First-principles data

We ran r2SCAN+U on Rb2BaNpO5 (Immm) and found that its mean atomic volume is 19.3 Å³ per atom.

When Sr2Pt3AuAl4 (P-4m2) is calculated with r2SCAN, the mean atomic volume is 20.1 Å³ per atom.

When AgKLiPS4 (I-4) is calculated with r2SCAN, the mean atomic volume is 22.0 Å³ per atom.

When Ag3Y4 (I4/mmm) is calculated with r2SCAN, the mean atomic volume is 25.5 Å³ per atom.

We ran r2SCAN on ZrIrZnAl (F-43m) and found that its mean atomic volume is 15.9 Å³ per atom.

When Hf3Rh2Cu (P4/mmm) is calculated with r2SCAN, the mean atomic volume is 17.0 Å³ per atom.

When GaRuTaV (F-43m) is calculated with r2SCAN, the mean atomic volume is 14.9 Å³ per atom.

When In3NiSc8 (P63mc) is calculated with r2SCAN, the mean atomic volume is 22.1 Å³ per atom.